Computed values

Formula; Space group; Theory; Result; lab value
YGe3; Cmcm; HSE06; density of states N(E) averaged over approximately EF ± 0.2 eV 0.265 states/eV per atom; -
tetragonal CaMoO₄; No. 125; HSE06+BSE; "binding energy of the lowest zero-momentum exciton 1.588 eV; excitation energy of the lowest-lying bright excitonic state 3.641 eV; optical reflectivity at a wavelength of 589 nm 12.18 %; index of refraction at 589 nm 2.072"; CaMoO4 (powellite, tetragonal, I41/a): refractive index 1.974 (at 589 nm)